a Ga vacancy near the interface of SiO2 on the polar faces of GaN, 1.2 Å into the GaN from interface 2, the N face, (000-1), of GaN against SiO2, at a site bonded to 4 N by HSE (remark: one site in one model; a metastable level; the defect moves or rebonds away from this site; this method missed its lab check; includes rebonding) → vertical transition level relative to the valence band maximum of GaN, q = -1 → -2 2.53 eV, structural relaxation energy after vertical charging, q = -1 to q = -2 0.73 eV, vertical transition level relative to the valence band maximum of GaN, q = -2 → -1 1.08 eV, structural relaxation energy after vertical charging, q = -2 to q = -1 0.72 eV, configuration coordinate displacement ΔQ for the -1/-2 transition 4.6 amu^½ Å